Simulation summary

zinc blende AlN co-doped with 8.33% Ga and 8.33% Gd on the cation sites (stress-free, one quasi-random Al40Ga4Gd4N48 cell) was studied in r2SCAN+rVV10, where its volume per cation equals 22.08 Å³. Within r2SCAN+rVV10, vacancy-compensated Lu-doped Pca2₁ Hf0.5Zr0.5O2, Lu on 6.25% of cation sites and vacancies on 1.56% of O sites (clamped to the polar phase's (001) plane at +2% biaxial strain, in its own lowest orientation, one quasi-random Hf15Zr15Lu2O63 cell) is found to have a volume per cation of 34.47 Å³ and a σ∥ (mean in-plane stress, tensile positive) of 5.9 GPa. GaN in the layered hexagonal phase constrained to stay flat, with P replacing 2.08% of the anions (stress-free, Ga48PN47 cell) was studied in r2SCAN+rVV10, where its volume per cation equals 22.65 Å³ and its lattice parameter ratio c/a equals 1.441. rock salt Al0.67Sc0.33N with Zn on 2.08% of the cation sites and Si on 2.08% of the cation sites (stress-free, one quasi-random Al30Sc16SiZnN48 cell) was studied in r2SCAN+rVV10, where its volume per cation equals 18.72 Å³. Mg-Hf co-doped wurtzite GaN with 16.7% Mg and 16.7% Hf on the cation sites ((0001) film at 0% biaxial strain, one quasi-random Ga32Mg8Hf8N48 cell, lowest unconstrained path found for polarization reversal in 48 formula units) was studied in r2SCAN+rVV10, where its transition-state volume per cation equals 24.62 Å³, its transition-state c/a ratio equals 1.614 and its calculated band gap (at the transition state) equals 2.13 eV. zinc blende AlN co-doped with 25% Mg and 8.33% W on the cation sites (stress-free, one quasi-random Al32Mg12W4N48 cell) was studied in r2SCAN+rVV10, where its volume per cation equals 22.48 Å³. N-doped monoclinic Hf0.5Zr0.5O2 (P21/c) with N on 3.12% of anion sites and charge-compensating vacancies on 1.56% of O sites (clamped to the polar phase's (001) plane at -2% biaxial strain, in its own lowest orientation, one quasi-random Hf16Zr16O61N2 cell) was studied in r2SCAN+rVV10, where its volume per cation equals 33.75 Å³ and its σ∥ (mean in-plane stress, tensile positive) equals -10.0 GPa. polar orthorhombic (Pca21) Hf0.75Zr0.25O2 with Mg on 6.25% of the cation sites and compensating vacancies on 3.12% of the O sites (stress-free, one quasi-random Hf23Zr7Mg2O62 cell, uniform polarization reversal with oxygen crossing the cation planes, through Pbcm) was studied in r2SCAN+rVV10, where its transition-state volume per cation equals 32.65 Å³ and its calculated band gap (at the transition state) equals 3.90 eV. Within r2SCAN+rVV10, Al/V co-substituted Pca2₁ HfO2 (Al on 6.25% of cation sites, V on 6.25% of cation sites) (stress-free, one quasi-random Hf28Al2V2O64 cell, uniform polarization reversal with oxygen crossing the cation planes, through Pbcm) is found to have a transition-state volume per cation of 31.80 Å³ and a calculated band gap (at the transition state) of 2.04 eV. Within r2SCAN+rVV10, La/Mo co-substituted Pca2₁ Hf0.5Zr0.5O2 (La on 12.5% of cation sites, Mo on 6.25% of cation sites) (stress-free, one quasi-random Hf13Zr13La4Mo2O64 cell, lowest unconstrained path found for polarization reversal in 32 formula units) is found to have a transition-state volume per cation of 35.45 Å³ and a calculated band gap (at the transition state) of 2.20 eV. Be-Ti co-doped wurtzite GaN with 16.7% Be and 16.7% Ti on the cation sites (stress-free, one quasi-random Ga32Be8Ti8N48 cell, lowest unconstrained path found for polarization reversal in 48 formula units) was studied in r2SCAN+rVV10, where its transition-state volume per cation equals 22.22 Å³, its transition-state c/a ratio equals 1.638 and its calculated band gap (at the transition state) equals 1.83 eV. vacancy-compensated Er-doped Pca2₁ ZrO2, Er on 6.25% of cation sites and vacancies on 1.56% of O sites ((001) film at -2% biaxial strain, one quasi-random Zr30Er2O63 cell, lowest unconstrained path found for polarization reversal in 32 formula units) was studied in r2SCAN+rVV10 (remark: 4f levels left out), where its transition-state volume per cation equals 33.29 Å³ and its calculated band gap (at the transition state) equals 4.16 eV.